First-principles data

r2SCAN+U gives trigonal BaGaCr₂O₈ (P3̄, trigonal) a log moment slope with log volume of -0.05 and a hydrostatic bulk modulus of 36.3 GPa.

r2SCAN+rVV10 predicts that monoclinic La₄Sb₂AsTe (P2/m, monoclinic) has a mean Bader basin volume (La) of 24.1 Å³, a mean Bader basin volume (Sb) of 43.9 Å³, a mean Bader basin volume (As) of 38.3 Å³ and a mean Bader basin volume (Te) of 42.2 Å³.

r²SCAN gives monoclinic Mg₂TaNbN₄ (P2/m, monoclinic) a quadrupole coupling size (Nb) of 24.2 MHz and a highest NQR line (Nb) of 4.03 MHz.

r2SCAN + SOC predicts that triclinic C₁₁H₁₂ClNO₄S (P1̄, triclinic) has a valence spin splitting of 0.00 meV, a valence spin splitting coefficient α of 0.00 eV Å, a conduction spin splitting of 0.00 meV and a conduction spin splitting coefficient α of 0.00 eV Å.

r²SCAN gives La2Fe2Si2N (C2/m) a states at the Fermi level of 0.38 per eV per atom.

r2SCAN+U predicts that monoclinic NiS₃O₉ (Cc, monoclinic) has a distance to the next valence band of its spin of 0.11 eV.

r²SCAN predicts that rhombohedral PtGaO₂ (R3̄m, rhombohedral) has an electrons per atom (filled shells, O 2p) of 4.9 and a band centre from the Fermi level (filled shells, O 2p) of -5.86 eV.

r²SCAN predicts that hexagonal Ti₂CAs (P6₃/mmc, hexagonal) has a states at the Fermi level of 0.64 per eV per atom.